Calculated properties

Compound & Case & Theory & Remark & Optical dielectric constant normal to the c-axis & out-of-plane optical dielectric constant (parallel to c) \\
\hline
wurtzite GaN with Gd on 8.33% of the cation sites & (0001) film at +2% biaxial strain, one quasi-random Ga44Gd4N48 cell & GGA-PBEsol & the same calculation in r2SCAN+rVV10 missed its lab check & 6.34 & 6.39 \\
w-Al0.75Sc0.25N:B with B at 8.33% of cation sites & (0001) film at +1% biaxial strain, one quasi-random Al32Sc12B4N48 cell & r2SCAN+rVV10 & this method missed its lab check & 4.91 & 5.10 \\
wurtzite GaN with Y on 33.3% of the cation sites & (0001) film at -1% biaxial strain, one quasi-random Ga32Y16N48 cell & GGA-PBEsol & the same calculation in r2SCAN+rVV10 missed its lab check & 6.54 & 6.63 \\
wurtzite AlN with Li on 12.5% of the cation sites and P on 12.5% of the cation sites & stress-free, one quasi-random Al36Li6P6N48 cell & r2SCAN+rVV10 & this method missed its lab check & 4.41 & 4.61 \\
wz-Zn0.67Mg0.33O alloyed with Se at an anion fraction of 8.33% & stress-free, one quasi-random Zn32Mg16O44Se4 cell & HSE & the same calculation in r2SCAN+rVV10 missed its lab check & 3.64 & 3.76 \\
wurtzite GaN with Ca on 8.33% of the cation sites and Ti on 8.33% of the cation sites & (0001) film at -2% biaxial strain, one quasi-random Ga40Ca4Ti4N48 cell & GGA-PBEsol & the same calculation in r2SCAN+rVV10 missed its lab check & 6.18 & 6.58 \\
hexagonal wurtzite Al0.83Sc0.17N with compensating cation and N vacancies at sublattice site fractions of 4.17% and 4.17% respectively & stress-free, one quasi-random Al38Sc8N46 cell & HSE & the same calculation in r2SCAN+rVV10 missed its lab check & 4.47 & 4.61 \\
wurtzite AlN in which Zn replaces 18.8% of the cations and 6.25% of the N sites are left vacant for charge compensation & stress-free, one quasi-random Al39Zn9N45 cell & HSE & the same calculation in r2SCAN+rVV10 missed its lab check & 4.32 & 4.56 \\